First-principles data

MoO₂(acac)2 on O-precovered Mo(110) (4.6 O per nm²), 1.75 nm² cell, acac: acetylacetonate by rev-vdW-DF2 => longest C–O bond in the adsorbed species 1.45 Å